Simulation summary

At the HSE06 + SOC level, holes in LaCoAl4 [#51] shows a Seebeck coefficient at 300 K (doping 1e+18 per cm³) of -10 μV/K, a Seebeck coefficient at 300 K (doping 1e+19 per cm³) of -10 μV/K, a Seebeck coefficient at 300 K (doping 1e+20 per cm³) of -6 μV/K and a Seebeck coefficient at 300 K (doping 1e+21 per cm³) of 18 μV/K.

At the r²SCAN level, BaAuSF [#67] (at 300 K) shows a frequency below which heat is carried in 100 nm grains (50%) of 45 cm-1 and a frequency below which heat is carried in 100 nm grains (90%) of 196 cm-1.

According to r²SCAN, Zr4CuP [P4/mcc] has a rms displacement along one axis at 0 K (Zr) of 0.037 Å, a rms displacement along one axis at 0 K (Cu) of 0.043 Å and a rms displacement along one axis at 0 K (P) of 0.049 Å.

According to r²SCAN+U+rVV10, CsVI3 [#194] has a highest phonon frequency of 212 cm-1, a highest longitudinal phonon frequency at gamma of 211 cm-1, a mean phonon frequency of 90 cm-1, a Debye temperature of the mean phonon frequency of 172 K, a widest phonon gap of 55 cm-1 and a zero point energy of 16.7 meV/atom.